Calculated properties

When the Sc + Lu system (two neutral atoms in free space) (in the lowest electronic state located) is calculated with scalar-relativistic r2SCAN, the energy of the next electron configuration found above the lowest at 1.5 Å separation is 0.36 eV, the energy of the next electron configuration found above the lowest at 1.6 Å separation is 0.12 eV, the energy of the next electron configuration found above the lowest at 1.8 Å separation is 0.04 eV, the energy of the next electron configuration found above the lowest at 2 Å separation is 0.03 eV, the energy of the next electron configuration found above the lowest at 2.2 Å separation is 0.04 eV and the energy of the next electron configuration found above the lowest at 2.4 Å separation is 0.26 eV.

We ran scalar-relativistic r2SCAN on an isolated pair of neutral P and Te atoms (lowest electronic state found) and found that its energy of the next electron configuration found above the lowest at 0.3 Å separation is 0.92 eV, its energy of the next electron configuration found above the lowest at 0.35 Å separation is 0.37 eV, its energy of the next electron configuration found above the lowest at 0.4 Å separation is 0.25 eV, its energy of the next electron configuration found above the lowest at 0.5 Å separation is 0.27 eV, its energy of the next electron configuration found above the lowest at 0.6 Å separation is 0.31 eV and its energy of the next electron configuration found above the lowest at 0.9 Å separation is 0.95 eV.

When the As + Y system (two neutral atoms in free space) (in the lowest electronic state located) is calculated with scalar-relativistic r2SCAN, the energy of the next electron configuration found above the lowest at 2 Å separation is 0.36 eV and the energy of the next electron configuration found above the lowest at 2.2 Å separation is 0.55 eV.

When the Na + Tl system (two neutral atoms in free space) (in the lowest electronic state located) is calculated with scalar-relativistic r2SCAN, the energy of the next electron configuration found above the lowest at 0.25 Å separation is 0.34 eV, the energy of the next electron configuration found above the lowest at 0.3 Å separation is 0.32 eV, the energy of the next electron configuration found above the lowest at 0.35 Å separation is 0.20 eV, the energy of the next electron configuration found above the lowest at 0.4 Å separation is 0.70 eV, the energy of the next electron configuration found above the lowest at 0.45 Å separation is 0.01 eV and the energy of the next electron configuration found above the lowest at 0.8 Å separation is 0.49 eV.

When an isolated pair of neutral Zr and La atoms (lowest electronic state found) is calculated with scalar-relativistic r2SCAN, the energy of the next electron configuration found above the lowest at 1.2 Å separation is 0.22 eV, the energy of the next electron configuration found above the lowest at 1.3 Å separation is 0.36 eV, the energy of the next electron configuration found above the lowest at 1.4 Å separation is 0.26 eV, the energy of the next electron configuration found above the lowest at 1.5 Å separation is 0.11 eV, the energy of the next electron configuration found above the lowest at 1.6 Å separation is 0.31 eV and the energy of the next electron configuration found above the lowest at 1.8 Å separation is 0.17 eV.

We ran scalar-relativistic r2SCAN on the Cs + La system (two neutral atoms in free space) (in the lowest electronic state located) and found that its energy of the next electron configuration found above the lowest at 0.35 Å separation is 0.15 eV, its energy of the next electron configuration found above the lowest at 0.4 Å separation is 0.04 eV, its energy of the next electron configuration found above the lowest at 0.45 Å separation is 0.72 eV, its energy of the next electron configuration found above the lowest at 0.7 Å separation is 0.62 eV, its energy of the next electron configuration found above the lowest at 0.8 Å separation is 0.30 eV and its energy of the next electron configuration found above the lowest at 0.9 Å separation is 0.48 eV.

When an isolated pair of neutral Sc and Cs atoms (lowest electronic state found) is calculated with scalar-relativistic r2SCAN, the energy of the next electron configuration found above the lowest at 2.6 Å separation is 0.47 eV, the energy of the next electron configuration found above the lowest at 2.8 Å separation is 0.40 eV and the energy of the next electron configuration found above the lowest at 3 Å separation is 0.32 eV.

We ran scalar-relativistic r2SCAN on an isolated pair of neutral Ni and Ta atoms (lowest electronic state found) and found that its energy of the next electron configuration found above the lowest at 0.4 Å separation is 0.32 eV, its energy of the next electron configuration found above the lowest at 0.45 Å separation is 0.22 eV, its energy of the next electron configuration found above the lowest at 0.5 Å separation is 0.48 eV, its energy of the next electron configuration found above the lowest at 0.7 Å separation is 0.33 eV, its energy of the next electron configuration found above the lowest at 0.8 Å separation is 0.40 eV and its energy of the next electron configuration found above the lowest at 0.9 Å separation is 0.46 eV.

We ran scalar-relativistic r2SCAN on the Ca + Ir system (two neutral atoms in free space) (in the lowest electronic state located) and found that its energy of the next electron configuration found above the lowest at 1.8 Å separation is 0.92 eV and its energy of the next electron configuration found above the lowest at 2 Å separation is 0.33 eV.

We ran scalar-relativistic r2SCAN on the Ar + Kr system (two neutral atoms in free space) (in the lowest electronic state located) and found that its energy of the next electron configuration found above the lowest at 0.45 Å separation is 0.48 eV, its energy of the next electron configuration found above the lowest at 0.5 Å separation is 0.32 eV, its energy of the next electron configuration found above the lowest at 0.6 Å separation is 0.06 eV, its energy of the next electron configuration found above the lowest at 0.7 Å separation is 0.89 eV, its energy of the next electron configuration found above the lowest at 0.8 Å separation is 0.76 eV and its energy of the next electron configuration found above the lowest at 0.9 Å separation is 0.63 eV.

When the Pd + Xe system (two neutral atoms in free space) (in the lowest electronic state located) is calculated with scalar-relativistic r2SCAN, the energy of the next electron configuration found above the lowest at 0.9 Å separation is 0.41 eV.

When the Ar + Tl system (two neutral atoms in free space) (in the lowest electronic state located) is calculated with scalar-relativistic r2SCAN, the energy of the next electron configuration found above the lowest at 0.3 Å separation is 0.04 eV, the energy of the next electron configuration found above the lowest at 0.35 Å separation is 0.58 eV, the energy of the next electron configuration found above the lowest at 0.4 Å separation is 0.08 eV, the energy of the next electron configuration found above the lowest at 0.45 Å separation is 0.32 eV, the energy of the next electron configuration found above the lowest at 0.5 Å separation is 0.52 eV and the energy of the next electron configuration found above the lowest at 0.6 Å separation is 0.32 eV.